Calculated properties

crystal  symmetry  system  functional  result
stannous sulfide (SnS)  -  two-dimensional crystal  DFT-HSE06  calculated band gap 1.6 eV
Cd4SSe2Te  Cm  -  DFT-r2SCAN  ρ 5.409 g/cc; mean nearest-neighbour distance 2.627 Å; lattice parameter a 14.48 Å; b-axis lattice constant 4.375 Å; unit cell dimension c 7.557 Å; ∠(a, c) of the conventional cell 100.3 deg